First-principles data

formula  symmetry  theory  calculated band gap [eV]  measured
TaVI6  P-31m  hybrid DFT (HSE06)  0.80  -
orthorhombic InS  No. 58  DD-RSH-CAM with spin-orbit coupling  1.94  band gap = 2.07 eV (orthorhombic, 4.2 K)
orthorhombic ZrTiPt$_{2}$Si$_{2}$  No. 31  DFT (r2SCAN)  0.00  -
monoclinic Cs$_{4}$Na$_{2}$Tl$_{2}$Pb$_{7}$  No. 5  hybrid DFT (HSE06)  1.07  -